1. Sr2UVS6 (P-1): r²SCAN net magnetization 0.15 T
2. Pa2Am4O11 (C2): r²SCAN net magnetization 1.15 T
3. Cu3NiS4 (I-42m): r²SCAN net magnetization 0.13 T, degree of spin polarisation at the Fermi energy 7 %
4. LaFeGe3 (I4mm): r²SCAN net magnetization 0.14 T, degree of spin polarisation at the Fermi energy 6 %
5. Ac2NbVO6 (R-3): r2SCAN+U net magnetization 0.17 T
6. Ba6RhPd2Au (R3): r²SCAN net magnetization 0.011 T, degree of spin polarisation at the Fermi energy -35 %
7. SrMg30CoO32 (P4/mmm): r2SCAN+U net magnetization 0.057 T
8. RbK2MoS4 (C2): r2SCAN+rVV10 net magnetization 0.050 T, degree of spin polarisation at the Fermi energy 100 %
9. AgCd3(CO3)4 (C2): r²SCAN net magnetization 0.049 T, degree of spin polarisation at the Fermi energy -94 %
10. CoZr2S4 (Cm): r²SCAN net magnetization 0.086 T
11. K4LiPa3Te8 (R-3m): r2SCAN+rVV10 net magnetization 0.082 T, degree of spin polarisation at the Fermi energy 100 %
12. CaCo4Sb12 (Im-3): r²SCAN net magnetization 0.053 T, degree of spin polarisation at the Fermi energy 42 %
13. Fe6Si5 (C2/m): r²SCAN net magnetization 0.98 T, degree of spin polarisation at the Fermi energy -27 %
14. CuMnBr5 (C2/c): r2SCAN+U+rVV10 net magnetization 0.19 T, degree of spin polarisation at the Fermi energy 100 %
15. ScCrO2Br2 (Pmm2): r2SCAN+U+rVV10 net magnetization 0.31 T
16. NbMn2Pt (P4/mmm): r²SCAN net magnetization 0.97 T, degree of spin polarisation at the Fermi energy -32 %
17. KNp(AsO4)2 (C2/m): r2SCAN+U net magnetization 0.11 T
18. Ni3Cu (P-6m2): r²SCAN net magnetization 0.54 T, degree of spin polarisation at the Fermi energy -64 %
19. Sr6MgAg2 (Immm): r²SCAN net magnetization 0.022 T, degree of spin polarisation at the Fermi energy 3 %
20. Sr16Ti12O39 (P1): r2SCAN+U net magnetization 0.009 T, degree of spin polarisation at the Fermi energy 35 %
21. Ta4Cr3 (P6/mmm): r²SCAN net magnetization 0.026 T, degree of spin polarisation at the Fermi energy 5 %
22. Co2Ir (Immm): r²SCAN net magnetization 1.53 T, degree of spin polarisation at the Fermi energy -56 %
23. KSnVCl6 (P312): r2SCAN+U+rVV10 net magnetization 0.090 T
24. BaCu3Rh4O12 (Im-3): r2SCAN+U net magnetization 0.39 T, degree of spin polarisation at the Fermi energy -85 %
25. Ba8Ag2As (Cm): r²SCAN net magnetization 0.013 T, degree of spin polarisation at the Fermi energy -13 %
26. FeNi (P-6m2): r²SCAN net magnetization 1.79 T, degree of spin polarisation at the Fermi energy -58 % [expt.: FeNi (Fm-3m): saturation magnetisation 1.596 T (298 K)]
27. CeEuTe4 (P4mm): r2SCAN+rVV10 net magnetization 0.48 T, degree of spin polarisation at the Fermi energy 84 %
28. Ba2ZrVS6 (Fm-3m): r²SCAN net magnetization 0.052 T, degree of spin polarisation at the Fermi energy 63 %
29. Am2O2Br (C2/m): r²SCAN net magnetization 1.44 T, degree of spin polarisation at the Fermi energy 100 %
30. La4PtCu3 (Pmm2): r²SCAN net magnetization 0.015 T, degree of spin polarisation at the Fermi energy -3 %
31. ZrCo2Ga5 (I4/mmm): r²SCAN net magnetization 0.083 T, degree of spin polarisation at the Fermi energy 4 %
32. EuCl3 (P21/m): r2SCAN+rVV10 net magnetization 0.71 T